Calculated properties

With r2SCAN+rVV10, we obtain for the band of the umbrella of SiH3 bonded to Si (one mode per cell) at the reacting site after the step SiH2(g) + H* → SiH3* (at a surface Si atom at a step's edge; with very narrow terraces) on H-covered 4H-SiC(000-1) with bilayer steps (2.6 nm² cell) (remark: the product may have lower forms) a harmonic frequency ω of 889 cm^-1 and a harmonic wavenumber with deuterium substituted for hydrogen of 663 cm^-1.